Calculated properties

Sc5In3N8 (space group Pmmm), neutral In vacancy (site 3 of 3), 32-atom cell, from the pure elements / N12 (remark: doubtful: it includes the strain energy of another functional's geometry) / formation energy: 4.26 eV
Ta3MoAsP3 (space group Amm2), neutral Ta vacancy (next to 2 As and 4 P), 24-atom cell, from the pure elements / SevenNet-l3i5 (machine-learned potential) / formation energy: 2.33 eV